{"formula": "Sr3Fe2O8", "sg": "R-3m", "xc": "r²SCAN+U", "average Bader volume per Sr atom [Å³]": 16.2, "average Bader volume per Fe atom [Å³]": 7.8, "average Bader volume per O atom [Å³]": 14.1}
{"formula": "sodium scandium zirconium selenide (Na2Sc2ZrSe6)", "sg": "C2/m", "xc": "r²SCAN+rVV10", "average Bader volume per Na atom [Å³]": 9.4, "average Bader volume per Sc atom [Å³]": 10.7, "average Bader volume per Zr atom [Å³]": 13.3, "average Bader volume per Se atom [Å³]": 35.7}
{"formula": "calcium indium chloride (Ca3In2Cl8)", "sg": "C2/m", "xc": "r²SCAN+rVV10", "average Bader volume per Ca atom [Å³]": 13.1, "average Bader volume per In atom [Å³]": 32.6, "average Bader volume per Cl atom [Å³]": 35.1}
{"formula": "C8H6Cd2I4N4", "sg": "P21/c", "xc": "r²SCAN+rVV10", "average Bader volume per Cd atom [Å³]": 17.8, "average Bader volume per C atom [Å³]": 9.8, "average Bader volume per N atom [Å³]": 12.6, "average Bader volume per H atom [Å³]": 5.7, "average Bader volume per I atom [Å³]": 47.2}
{"formula": "AgCuPdF6", "sg": "P42nm", "xc": "r²SCAN+U", "average Bader volume per Ag atom [Å³]": 16.1, "average Bader volume per Cu atom [Å³]": 9.2, "average Bader volume per Pd atom [Å³]": 13.7, "average Bader volume per F atom [Å³]": 13.3}
{"formula": "ordered Mg0.5Zn0.5Te", "sg": "Pmn21", "xc": "r²SCAN+rVV10", "average Bader volume per Mg atom [Å³]": 7.5, "average Bader volume per Zn atom [Å³]": 17.1, "average Bader volume per Te atom [Å³]": 49.0}
{"formula": "C12H12Cl4Cu2N6", "sg": "C2/c", "xc": "r²SCAN+rVV10", "average Bader volume per Cu atom [Å³]": 11.5, "average Bader volume per C atom [Å³]": 9.7, "average Bader volume per N atom [Å³]": 13.6, "average Bader volume per H atom [Å³]": 4.8, "average Bader volume per Cl atom [Å³]": 30.0}
{"formula": "Na2Ga2GeS6", "sg": "Fdd2", "xc": "DFT (r2SCAN)", "average Bader volume per Na atom [Å³]": 10.7, "average Bader volume per Ga atom [Å³]": 12.3, "average Bader volume per Ge atom [Å³]": 12.6, "average Bader volume per S atom [Å³]": 33.4}
{"formula": "YbCoIn5", "sg": "P4/mmm", "xc": "DFT (r2SCAN)", "average Bader volume per Yb atom [Å³]": 16.7, "average Bader volume per Co atom [Å³]": 15.9, "average Bader volume per In atom [Å³]": 24.3}
{"formula": "Y8P3OS4", "sg": "R-3m", "xc": "DFT (r2SCAN)", "average Bader volume per Y atom [Å³]": 15.2, "average Bader volume per P atom [Å³]": 28.9, "average Bader volume per O atom [Å³]": 17.4, "average Bader volume per S atom [Å³]": 27.5}
{"formula": "Y-Ag-Sn compound Y2AgSn", "sg": "Amm2", "xc": "DFT (r2SCAN)", "average Bader volume per Y atom [Å³]": 18.0, "average Bader volume per Ag atom [Å³]": 33.1, "average Bader volume per Sn atom [Å³]": 37.3}
{"formula": "Zr-Mo-Ir compound Zr2MoIr", "sg": "Fm-3m", "xc": "DFT (r2SCAN)", "average Bader volume per Zr atom [Å³]": 13.3, "average Bader volume per Mo atom [Å³]": 20.0, "average Bader volume per Ir atom [Å³]": 25.0}